ordered Mg₀.₂Cd₀.₆Zn₀.₂S₀.₆Se₀.₄ in P1 (ordered P1 structure with 45% unlike-atom pairs) was studied in DFT (PBEsol) (remark: doubtful: it relaxed to a cell whose proportions differ from the given one's by over 8%), where its formation energy from the elements equals -0.8 eV atom⁻¹. LaLu2TaO7 in Cmcm (+0.75% biaxial strain in the (001) plane) was studied in hybrid DFT (HSE06), where its calculated band gap equals 5.1 eV. Within PET-OMAD-S (machine-learned potential), WTiSn₂Te₈ in C2/m is found to have a formation energy from the elements of -0.2 eV atom⁻¹. Within DFT (PBEsol), ordered W₀.₅Mo₀.₅O₃ in P4/mmm (remark: without LO-TO splitting) is found to have a highest Γ-point phonon frequency of 937 cm^-1. Within MACE-MPA-0 (machine-learned potential), MgScTa in I4mm is found to have a formation energy from the elements of 0.1 eV atom⁻¹. Within PBEsol+D3(BJ), CuGaCl₃Br in P1 is found to have a conduction-band effective mass of 0.47 m_0. Within RPA@PBEsol, VCu3 in Fm-3m (remark: doubtful: it includes the strain energy of another functional's geometry) is found to have a formation energy from the elements of 0.1 eV atom⁻¹. Within DFT (r2SCAN), NiVO₄ in C2/m (-1.5% strain applied along the [010] axis) is found to have a d_max from V to its first coordination shell of 1.689 Å and a strain averaged over the two transverse directions of 0.820 %. ordered Mg₀.₅Zn₀.₅S₀.₇₅Te₀.₂₅ in R3m was studied in MACE-MPA-0+D3(BJ) (machine-learned potential), where its lowest zone-center optical phonon frequency (negative if imaginary) equals 24.07 cm^-1. ScGa₂ in P6/mmm was studied in DFT (PBEsol), where its DOS near EF (about ±0.2 eV) equals 0.385 states/eV per atom and its average vF equals 5.675 10⁵ m/s. Ba2ZnSeO6 in Fm-3m was studied in DFT (r2SCAN), where its reflectivity at 589 nm equals 13.86 %, its RI at 589 nm equals 2.143, its optical constant k at λ = 589 nm equals 0.269, its RI at 193 nm equals 2.348 and its optical constant k at λ = 193 nm equals 0.534. Within DFT (PBEsol), ordered Ba₀.₅Sr₀.₅InAlTe₄ in P422 is found to have a formation energy from the elements of -0.8 eV atom⁻¹. V2GaB in P63/mmc was studied in PBEsol+DMFT, where its largest persistent d-electron local moment in the paramagnet equals 0.064 Bohr magnetons, its largest instantaneous d-shell moment m_inst equals 1.806 Bohr magnetons and its quasiparticle mass renormalisation equals 1.212. Within rev-vdW-DF2, Sr₃Bi₂Se₆ in R3̄m is found to have a hole conductivity effective mass (directional harmonic mean) of 0.562 m_0. Within DFT (r2SCAN), La3FeInS7 in P63 (remark: not the ground state) is found to have a net magnetic moment μ of 0.3 μB per atom. Fe₂Rh₈Zn₂SnPb₃ in I4/mmm (-0.8% strain applied along the [001] axis) was studied in DFT (PBEsol), where its net magnetic moment μ equals 0.5 μB per atom.